First-principles data

Ta3N5 in the amorphous state, reaction Ta-N + H2O → Ta-OH + H-N of one molecule with one Ta-N bond, before the molecule approaches the Ta of one TaN7 unit, at a typical 2.17 Å bond whose leaving N is shared by 3 Ta at 98° and 100° to it / r²SCAN+rVV10 (remark: a learned potential made the glass) / attacked-Ta Bader charge: 2.57 e / Bader charge q(N) of the leaving atom: -1.44 e
dissociation of adsorbed SiC into adsorbed C and Si atoms on the Al/Ir-terminated IrAl(110) surface / harmonic transition-state theory on r²SCAN+rVV10//rev-vdW-DF2 (remark: the same calculation in rev-vdW-DF2 missed its lab check on barriers) / log10 k_fwd (s⁻¹) at 200 °C: 7.9 / log10 k_fwd (s⁻¹) at 300 °C: 8.8 / log10 k_fwd (s⁻¹) at 400 °C: 9.4 / log10(k_rev/s⁻¹) at 300 °C, per site at unit coverages: 5.5
InP, W_In, defect conc. 1E20/cm3, q = +1, 2 unpaired e⁻, excl. free-carrier scattering / r²SCAN + T-matrix and Boltzmann transport (remark: this method missed its lab check on dopants that give free carriers; the defect's scattering is probably a little low; leaves out scattering by the defect's spin or reorientation) / lattice contribution to the thermal conductivity at 200 K: 49.2 W/m-K / lattice contribution to the thermal conductivity at 400 K: 27.0 W/m-K / lattice contribution to the thermal conductivity at 600 K: 17.8 W/m-K
GaSb, B_Ga, charge-neutral / r2SCAN / off-centre shift of boron relative to the lattice site: 0.01 Å
Mo(CO)6 on freestanding 1L-MoS2, molecular adsorbate, areal density 0.72 nm⁻² / r²SCAN+rVV10 / shortest nonbonded O···S distance between adsorbate O and surface S: 3.40 Å
MeC(NMe)2* + HCOOH* → MeC(NMe)(NHMe)* + HCOO* on Ru(0001), HMe-amd: N,N'-dimethylacetamidine, Me-amd: N,N'-dimethylacetamidinate / harmonic transition-state theory on RPBE//rev-vdW-DF2 / 200 °C forward rate constant per site at unit coverages, log10(k/s⁻¹): 5.8 / 300 °C forward rate constant per site at unit coverages, log10(k/s⁻¹): 6.7 / 400 °C forward rate constant per site at unit coverages, log10(k/s⁻¹): 7.4 / log10(k_rev/s⁻¹) at 300 °C, per site at unit coverages: 5.2
bare anatase TiO2(101), ligand transfer O* + NbF5 → O-NbF4* + F*, which hands F to a top Ti atom (originally bonded to 5 O), 1.55 nm² slab cell / rev-vdW-DF2//r²SCAN+rVV10 (remark: not checked against measurements) / adsorption energy of the unreacted molecule (negative = exothermic): -1.70 eV / reaction energy from the separated reactants to the product: -1.43 eV / E_rxn at the lowest-energy site found, separated reactants → product: -1.55 eV
a-InGaZnO4 obtained at a quenching rate of 3 K ps⁻¹, Ga atom (bonded to 4 O; 3.49 Å from the defect) at interstitial H (charge -1; as H on metal; nearest metals In at 1.9 Å, In at 2.0 Å, Ga at 2.7 Å, Ga at 2.8 Å and Zn at 3.0 Å) / r2SCAN (remark: such values missed their lab check; a learned potential made the glass; usually not the lowest form at this charge; the sign means little, as η is near 1) / ⁷¹Ga quadrupolar coupling constant C_Q: -14.3 MHz / electric field gradient asymmetry parameter: 0.94